Simulation summary

* FeB2 (space group P63/mmc): PBEsol+DMFT largest local d moment surviving at long times in the paramagnet 0.213 Bohr magnetons, maximum instantaneous local moment of a d shell 1.695 Bohr magnetons, ratio of the quasiparticle effective mass to the band mass 1.334
* intermetallic La<sub>2</sub>Ni<sub>2</sub>Ga (space group Immm): DFT-r2SCAN V/N 20.5 Å³ per atom